{"compound": "TlCoRhSe3", "space_group": "P21/m, #11", "method": "r²SCAN", "net magnetic moment μ [μB/atom]": 0.00}